Simulation summary

MnHfF6 (Fm-3m) (spins up-up-down-down) was studied in r²SCAN0, where its magnetization M equals 0.00 μB per atom.
AlB2-type CrB2 (+2% biaxial strain parallel to (0001)) was studied in HSEsol, where its magnetization M equals 0.76 μB per atom.
Within GGA-PBEsol, intermetallic CrNi5 (Cmmm, #65) is found to have a magnetization M of 0.25 μB per atom.
osmium thallium bromide (OsTlBr6) (R-3m, #166) (uniaxial [11-20] strain of +1.5%) was studied in HSE, where its magnetization M equals 0.00 μB per atom.
In the lab, unstrained MnCo2Si (L2_1 Heusler, Fm-3m) shows a saturation moment per atom of 1.23 μB. Within GGA-PBEsol, Heusler MnCo2Si (Fm-3m) (+2% biaxial strain in the (111) plane, other dimensions held) is found to have a magnetization M of 1.25 μB per atom.
Within MS-PBEl, neptunium iridium silicide (NpIr2Si2) (P4/nmm, #129) (uniaxial [001] strain of +0.75%) (remark: not the ground state) is found to have a magnetization M of 0.73 μB per atom.
VPt2Ge (I4/mmm) was studied in GGA-PBEsol (remark: not the ground state), where its magnetization M equals 0.30 μB per atom.
Within HSE, Na2MnTeO6 (R3, #146) (ferromagnetic) is found to have a magnetization M of 0.30 μB per atom.
Within MS-PBEl, MnCr2SiSe6 (R3, #146) (+2% biaxial strain parallel to (0001)) is found to have a magnetization M of 1.10 μB per atom.
Ta2Cr2AlC3 (P63/mmc) (+1% biaxial strain in the (0001) plane) was studied in GGA-PBEsol, where its magnetization M equals 0.25 μB per atom.
Within optPBE-vdW, intermetallic Mn2Fe5Ni3 (P2/m, #10) (remark: doubtful) is found to have a magnetization M of 0.92 μB per atom.
In experiments on Co (phase not stated), the saturation moment per atom is 1.71 μB (bulk crystalline). dhcp Co was studied in LDA, where its magnetization M equals 1.56 μB per atom.
Within mBEEF, CrAu3 (I4/mmm) is found to have a magnetization M of 0.00 μB per atom.
Sc2MnTeO8 (Cmmm, #65) (ferromagnetic) was studied in HSE, where its magnetization M equals 0.25 μB per atom.
intermetallic Ti4CoCu8Al3 (P4/mmm, #123) ((001) biaxial strain, ε_∥ = +1.6%, ε_⊥ = 0) was studied in GGA-PBEsol, where its magnetization M equals 0.24 μB per atom.
chromium tin oxide (CrSn2O6) (P4_2/mnm, #136) (uniaxial [110] strain of -0.8%) was studied in GGA-PBEsol, where its magnetization M equals 0.22 μB per atom.